DFT results

| Compound | System | Method | Remark | Transition level above valence band of orthorhombic Hf0.5Zr0.5O2 (+2/+1) [eV] | Transition level above valence band of orthorhombic Hf0.5Zr0.5O2 (+1/0) [eV] |
|---|---|---|---|---|---|
| an O vacancy near the interface of orthorhombic Hf0.5Zr0.5O2(100) on amorphous SiO2 | 5.8 Å into the amorphous SiO2 from interface 2, at a site bonded to 2 Si | TASK | one site in one model; a metastable level in HSE06; the same calculation in HSE06 missed its lab check | 0.83 | 0.38 |